{"formula": "Pt4AgTi5", "sg": "Pmmm", "xc": "r2SCAN", "E_form [eV per atom]": -0.75}
{"formula": "SrMgTi2SnO8", "sg": "Cm", "xc": "rigid-ion Morse (force field)", "Hill-averaged shear modulus G_H [GPa]": 33.52, "Young's modulus E in the Hill approximation [GPa]": 85.77, "Poisson's ratio ν_H in the Hill approximation": 0.279, "isotropic aggregate V_P [km s⁻¹]": 5.029, "transverse sound velocity v_t of the polycrystalline aggregate [km s⁻¹]": 2.782, "Debye temperature from elastic constants [K]": 388.5}
{"formula": "ottemannite (Sn2S3)", "case": "+0.5% uniaxial strain along [010]", "xc": "r²SCAN+rVV10", "computed lowest direct bandgap [eV]": 1.209}
{"formula": "Co2IrAl3", "sg": "P4/mmm", "xc": "r2SCAN", "remark": "without LO-TO splitting", "top zone-centre optical mode [1/cm]": 425}
{"formula": "GeSn2S3Se3", "sg": "R3", "xc": "r2SCAN", "remark": "doubtful: it includes the strain energy of another functional's geometry", "E_form [eV per atom]": -0.35}
{"formula": "W2Ag", "sg": "Fmmm", "xc": "EAM (force field)", "Hill-averaged shear modulus G_H [GPa]": 82.66, "Young's modulus E in the Hill approximation [GPa]": 218.3, "Poisson's ratio ν_H in the Hill approximation": 0.320, "isotropic aggregate V_P [km s⁻¹]": 4.473, "transverse sound velocity v_t of the polycrystalline aggregate [km s⁻¹]": 2.299, "Debye temperature from elastic constants [K]": 299.1}
{"formula": "HfZr2Rh6Ga3", "sg": "Immm", "case": "at 5 GPa", "xc": "HSE06", "computed E_g [eV]": 0.00}
{"formula": "Sc2Te2S", "sg": "C2/c", "xc": "PET-OMAD-S (machine-learned potential)", "transverse sound velocity v_t of the polycrystalline aggregate [km s⁻¹]": 2.592, "Debye temperature from elastic constants [K]": 291.4}
{"formula": "ordered AuTe0.5S1.5", "sg": "Cc", "xc": "PBEsol", "frequency of the lowest Γ-point optical mode (negative values denote imaginary frequencies) [1/cm]": 32.12}
{"formula": "Lu4S4TeSe", "sg": "C2/m", "case": "on the lattice of Y4S4TeSe", "xc": "PBEsol", "frequency of the lowest Γ-point optical mode (negative values denote imaginary frequencies) [1/cm]": 24.39}
{"formula": "Sc2ZnIn", "sg": "Fm-3m", "xc": "PBEsol", "λ_ep": 0.190, "electronic mean free path ℓ at 300 K [nm]": 5.873}
{"formula": "In3GaSe2S2", "sg": "R3m", "case": "+2% biaxial strain in the (0001) plane, other dimensions held", "xc": "N12-SX", "computed lowest direct bandgap [eV]": 1.258}